MS2 run on NbRu2Al (110) surface (P4/mmm, tetragonal), 4.3 Å thin film (remark: doubtful: it includes the strain energy of another functional's geometry) finished: γ_surf = 2.56 J/m2
PBEsol run on half-Heusler MgPtSb (110) surface, 11.2 Å thin film (remark: doubtful: it includes the strain energy of another functional's geometry) finished: γ_surf = 1.10 J/m2
PET-MAD-S 1.6 (machine-learned potential) run on Li2Sn5 (100) surface (P4/mbm, tetragonal), 5.1 Å thin film finished: γ_surf = 0.42 J/m2
SevenNet-l3i5 (machine-learned potential) run on B19 TiPd (110) surface (Pmma, orthorhombic), 9.6 Å thin film finished: γ_surf = 1.31 J/m2
r2SCAN run on YSc2N3 (001) surface (Immm, orthorhombic), 14.7 Å thin film finished: γ_surf = 3.14 J/m2
PBEsol run on ZrAlC2 (110) surface (P4/mmm, tetragonal), 11.4 Å thin film finished: γ_surf = 1.26 J/m2
SevenNet-0 (machine-learned potential) run on ThB6 (Pm-3m), (311) surface, 4.9 Å film finished: γ_surf = 1.59 J/m2
PBE+D4 run on BaMg2P2 (11-20) surface (P-3m1, trigonal), 8.8 Å thin film (remark: doubtful: it includes the strain energy of another functional's geometry) finished: γ_surf = 0.88 J/m2
LDA run on TiNiGe2 (100) surface (Pmn2_1, orthorhombic), 7.7 Å thin film (remark: doubtful: it includes the strain energy of another functional's geometry) finished: γ_surf = 1.47 J/m2
r2SCAN+D3(BJ)-ATM run on TaNbO5 (010) surface (P2_1/m, monoclinic), 5.7 Å thin film finished: γ_surf = 0.88 J/m2
PET-OMAD-S (machine-learned potential) run on KYS2 (11-20) surface (R-3m, rhombohedral), 8.1 Å thin film finished: γ_surf = 0.71 J/m2
PET-MAD-S 1.6 (machine-learned potential) run on MoPt2-type VNi2 (001) surface, 3.8 Å thin film finished: γ_surf = 2.91 J/m2
PBEsol run on KInTe2 (I4/mcm), (101) surface, 11.1 Å film finished: γ_surf = 0.37 J/m2
PET-OMat-S (machine-learned potential) run on CaIn (I4/mmm), (100) surface, 7.3 Å film finished: γ_surf = 0.78 J/m2
RPBE run on α-Nb2C (100) surface (Pnma, orthorhombic), 21.7 Å thin film (remark: doubtful: it includes the strain energy of another functional's geometry) finished: γ_surf = 2.85 J/m2
r2SCAN run on rammelsbergite (NiAs2) (Pnnm, orthorhombic), (001) facet, 8.9 Å thin film finished: γ_surf = 1.15 J/m2
PBEsol run on TiAgAl2 (110) surface (P4/mmm, tetragonal), 4.1 Å thin film finished: γ_surf = 1.48 J/m2
PET-MAD-S 1.6 (machine-learned potential) run on zincblende AlP (110) surface (F-43m, cubic), 11.7 Å thin film finished: γ_surf = 1.00 J/m2
PBEsol run on RuIn3 (001) surface (P4_2/mnm, tetragonal), 3.6 Å thin film finished: γ_surf = 1.38 J/m2
MACE-MPA-0 (machine-learned potential) run on Au5Ag (C2/m), (110) surface, 10.9 Å film finished: γ_surf = 0.92 J/m2
PET-MAD-S 1.6 (machine-learned potential) run on InGaN2 (P3m1), (11-20) surface, 6.7 Å film finished: γ_surf = 1.41 J/m2
revPBE run on face-centered cubic Co (111) surface, 8.1 Å thin film (remark: doubtful: it includes the strain energy of another functional's geometry) finished: γ_surf = 1.89 J/m2 [experiment: Co (Fm-3m): mean surface energy 2.282 J/m² (high temperature, near melting point)]
PET-MAD-S 1.6+D3(BJ) (machine-learned potential) run on AlSb (F-43m), (110) surface, 11.0 Å film finished: γ_surf = 0.78 J/m2
r2SCAN+rVV10 run on Pb4SnSe3Te2 (11-20) surface (R3m, rhombohedral), 8.9 Å thin film (remark: doubtful: it includes the strain energy of another functional's geometry) finished: γ_surf = 0.39 J/m2
PBEsol run on AgTaO3 (11-20) surface (R-3c, rhombohedral), 10.9 Å thin film finished: γ_surf = 0.91 J/m2
MACE-MPA-0 (machine-learned potential) run on CoAg (11-20) surface (P-6m2, hexagonal), 5.3 Å thin film finished: γ_surf = 0.93 J/m2
PET-OMAD-S (machine-learned potential) run on VW3Ge2Si6 (100) surface (C2/m, monoclinic), 7.9 Å thin film finished: γ_surf = 2.19 J/m2
WC run on α-Sr2CrO4 (001) surface (I4/mmm, tetragonal), 19.1 Å thin film (remark: doubtful: it includes the strain energy of another functional's geometry) finished: γ_surf = 0.65 J/m2
PBE run on MnP-type RhGe (001) surface, 13.0 Å thin film finished: γ_surf = 1.46 J/m2
r2SCAN run on alpha-cristobalite SiO2 (001) surface (P4_12_12, tetragonal), 7.0 Å thin film (remark: doubtful: it includes the strain energy of another functional's geometry) finished: γ_surf = 2.21 J/m2 [experiment: SiO2 (amorphous): mean surface energy 0.26 J/m² (296 K, total surface energy (enthalpy), heat of solution)]
PBE run on ordered Sr0.5Ca0.5TiO3 (100) surface (I-42m, tetragonal), 5.4 Å thin film (remark: doubtful: it includes the strain energy of another functional's geometry) finished: γ_surf = 0.79 J/m2
PBE run on ordered Rb0.5Na0.5LiO (100) surface (Pmn2_1, orthorhombic), 6.9 Å thin film (remark: doubtful: it includes the strain energy of another functional's geometry) finished: γ_surf = 0.46 J/m2